First-principles data

Formula	System	Method	Remark	⁶⁷Zn quadrupole coupling constant (C_Q) [MHz]	η (EFG)
low-density amorphous structure of InGaZnO<sub>4</sub> at 5.24 grams per cubic centimetre	Zn atom (bonded to 4 O at 1.88 to 2.36 Å), non-defective cell, melt-quench realization 3	DFT (r2SCAN)	such values missed their lab check; a learned potential made the glass	33.3	0.45